1. amorphous indium gallium zinc oxide with an atomic ratio of In:Ga:Zn = 2:2:1, In atom (bonded to 4 O at 2.02 to 2.12 Å), melt-quench model no. 3, without defects: r2SCAN with semicore states (remark: such values missed their lab check, which had only other elements; a learned potential made the glass) quadrupole coupling C_Q of ¹¹⁵In 373 MHz
2. rhombohedral LiTaO3 [R3c, #161], LiNbO3-type, uniaxial tension along [0001], other stress components relaxed: r2SCAN (remark: past the first instability in r2SCAN) strain energy (at 15% tensile strain) 152.7 meV/atom, strain energy (at 17.5% tensile strain) 199.0 meV/atom, strain energy (at 20% tensile strain) 247.3 meV/atom, strain energy (at 22.5% tensile strain) 296.1 meV/atom, strain energy (at 25% tensile strain) 344.3 meV/atom, strain energy (at 27.5% tensile strain) 391.5 meV/atom
3. baddeleyite-type HfO2, V_{O}-V_{O}, charge -3, spin 1/2, on the O site with 4 Hf at a mean 2.20 Å and the O site with 4 Hf at a mean 2.20 Å, about Ci symmetry, nucleus: Hf with 6 O at 2.07 to 2.28 Å, with the most spin, mean of 2 alike: HSE06 net spin on the atom (in its Voronoi cell) 0.147 electrons, net s spin on the atom (in its PAW sphere) 0.001 electrons, net p spin on the atom (in its PAW sphere) 0.002 electrons, net d spin on the atom (in its PAW sphere) 0.106 electrons
4. elementary step O3* + * → O2* + O* on Ru(10-11): r2SCAN+rVV10//rev-vdW-DF2 (remark: the same calculation in rev-vdW-DF2 missed its lab check; it probably has a faster way to split; no saddle, as the path falls straight to the products; a reactant or product has no intact minimum) energy of the proposed path's top relative to the gas-phase reactant -4.67 eV
5. amorphous In-Ga-Zn oxide (In:Ga:Zn = 1:2:1), Ga atom (bonded to 4 O; to 5 O without the defect; 2.36 Å from the defect) at an O vacancy (charge +2; the missing O was bonded to 1 In, 2 Ga and 1 Zn; nearest metals Ga at 2.4 Å, Zn at 2.5 Å, In at 2.5 Å, Ga at 2.8 Å and Ga at 3.6 Å): r2SCAN (remark: not checked against measurements; a learned potential made the glass; without the cell's charged background, about 0.2 eV higher per unit of positive charge; with the core hole its sign may differ) initial-state Ga 1s binding-energy shift (relative to its element's mean in the defect-free film) 0.16 eV, initial-state Ga 1s binding-energy shift (relative to the same atom without the defect) 0.35 eV
6. bare Rh(111), F atom (bonded to Ti) of intact adsorbed TiF4, coverage 1.01 per nm²: r2SCAN ΔSCF on r2SCAN+rVV10 geometries (remark: not checked against measurements) core-level F 1s binding-energy shift (relative to F bonded to Ti in gaseous TiF4, after adding the adsorbate-free surface's work function) -3.90 eV, initial-state part of the F 1s shift (relative to F bonded to Ti in gaseous TiF4, after adding the adsorbate-free surface's work function) -1.34 eV, final-state (screening) part of the F 1s shift (relative to F bonded to Ti in gaseous TiF4, after adding the adsorbate-free surface's work function) -2.56 eV
7. amorphous indium gallium zinc oxide with an atomic ratio of In:Ga:Zn = 4:1:1, In atom (neighbours O at 2.17, 2.19, 2.19, 2.27, 2.29 and 2.33 Å; nearest metal Zn at 2.89 Å; 4.27 Å from the defect) at an O vacancy (charge +1; the missing O was bonded to 3 In; nearest metals In at 1.8 Å, In at 2.3 Å, In at 2.7 Å, In at 3.8 Å and In at 3.9 Å): r2SCAN (remark: not checked against measurements; a learned potential made the glass; it may ionize in a larger cell; this method's Ga and In couplings were 30 to 70% too small in two measured radicals; the isotropic part lacks core polarization; this form is never the stable one in HSE06) isotropic ¹¹⁵In hyperfine coupling 268 MHz, principal ¹¹⁵In hyperfine value (smallest in size) 266 MHz, principal ¹¹⁵In hyperfine value (middle in size) 266 MHz, principal ¹¹⁵In hyperfine value (largest in size) 270 MHz
8. gas-phase dissociation AlCl2(SMe)⁺ → AlCl2⁺ + SMe: ωB97M-V//ωB97X-D3(BJ) (remark: not checked against measurements) dissociation energy at 0 K 2.24 eV